Simulation summary

GaAlN2(11-20) surface [R3m], 4.7 Å film; LDA; ionization potential: 5.5 eV
3R-MoSe2 [R3m], sheet, 2 layers; LDA (remark: doubtful); ionization potential: 5.1 eV